Formula  Symmetry  System  Method  Result  experiment
GeMnRhTi  F4̄3m  -  DFT (LDA)  wavenumber of the lowest-lying optical phonon at the Brillouin zone centre (negative if imaginary) 222.2 1/cm  -
C15 TaV2  Fd-3m  +1.6% biaxial strain in the (111) plane, other dimensions held  DFT-r2SCAN  average DOS within approximately ±0.2 eV of the Fermi level 1.634 states/eV per atom; E_strain 9.760 meV/atom; average in-plane normal stress (+ tensile, − compressive) 6.400 GPa  -
TiCuZnGa  Pmmm  -  DFT-r2SCAN  ρ 7.231 g/cm³; average nearest-neighbour interatomic distance 2.675 angstrom; unit cell dimension a 3.748 angstrom; length of lattice vector b 3.818 angstrom; c lattice constant 3.957 angstrom; mean distance between the copper site and the 12 closest atoms 2.716 angstrom  -
calcium orthostannate  Imma  -  BLYP  calculated lowest direct band-gap energy E_dir 2.729 eV  Ca2SnO4 (Pbam): band gap 5.05 eV